Simulation summary

Crystal; Symmetry; Case; Method; Remark; Isotropic hyperfine parameter A_iso of chlorine-35 [MHz]; Anisotropic HFCC b for ³⁵Cl (A∥ = a_iso + 2b) [MHz]
4H-carborundum; -; Cl_{C}-Sc_{Si} associate, 4H polytype, charge -1, spin 1/2, on the hexagonal site of C and the quasi-cubic site of Si, about C1 symmetry, nucleus: Cl with 2 Si at 2.14 to 2.38 Å and 1 Sc at 2.33 Å, part of the defect, 2.38 Å from the atom with the most spin; PBEsol on HSE06 geometries; "the isotropic part lacks core polarization; in a test radical the isotropic part was over 25% off the all-electron value"; 43.5; 2.60
monoclinic zirconium oxide; P2₁/c, monoclinic; C_{O}-Cl_{O} associate, charge -2, spin 1/2, on the O site with 4 Zr at a mean 2.21 Å and the O site with 3 Zr at a mean 2.09 Å, about C1 symmetry, nucleus: Cl with 3 Zr at 2.41 to 2.64 Å, 2 O at 2.63 to 2.69 Å and 1 C at 2.72 Å, part of the defect, 2.41 Å from the atom with the most spin; r2SCAN on HSE06 geometries; "the isotropic part lacks core polarization; in a test radical the isotropic part was over 25% off the all-electron value"; -1.99; -0.26
β-Ga2O3; C2/m; Be on Ga's site next to Cl on O's site, charge +1, spin 1/2, on the Ga site with 4 O at a mean 1.84 Å and the O site with 3 Ga at a mean 1.91 Å, about C1 symmetry, nucleus: Cl with 1 Be at 2.15 Å and 2 Ga at 2.36 to 2.40 Å, part of the defect, 2.89 Å from the atom with the most spin; PBEsol on HSE06 geometries; "the isotropic part lacks core polarization; in a test radical the isotropic part was over 25% off the all-electron value"; 3.25; 7.13